Compound & Case & Method & Remark & Result \\
\hline
AlH(CH3)2Br(ads) → Al(CH3)2Br(ads) + H(ads) on Al-terminated Al3Ti(110) & - & rev-vdW-DF2 & this method missed its lab check; the top lies below the separated reactants or products & activation barrier from the adsorbed reactant 0.06 eV \\
amorphous SiO2 with 4.1×10¹⁴ OH/cm² & MoCl5 adsorbed on a full inhibitor layer of phenylphosphonic acid (bound by PhPO3H2 + OH* → PC6H6O3* + H2O; 3.4 per nm²), less one molecule per cell,, 1.45 nm² supercell & r²SCAN+rVV10 & not checked against measurements; one patch of a glass that a learned potential made; the slab has a lower form & molecular adsorption energy (negative if bound) -1.80 eV \\
F_O in amorphous In-Ga-Zn-O (In:Ga:Zn = 3:1:1) & O site with bonds to Zn (1.91, 1.94 Å) and In (2.10 Å) before defect formation, ε_F at the CBM, μ = ½E(F2) and ½E(O2) & r2SCAN meta-GGA & a learned potential made the glass; not checked against measurements; one site in one model; may include the glass's own relaxation & formation energy (charge +1) -1.55 eV \\
bcc W(110)–fcc Cu(111) heterointerface (interfacial F, Γ = 7 atoms/nm²) & written bottom/top, 14:18 surface unit cells matched, mismatch strain up to 1.3%, each crystal twisted by 6° from the previous one (close-packed rows) & LAK + Landauer transport & the same calculation in r2SCAN missed its lab check on sharp joins of pure metals; an idealized interface; a lower structure may exist & specific resistance 2.39 fΩ m²; mean electron reflection probability (incident from the lower W) 59.8 %; mean electron reflection probability (incident from the upper Cu) 74.8 %; Landauer conductance per area 0.2816 ×10¹⁵ S/m² \\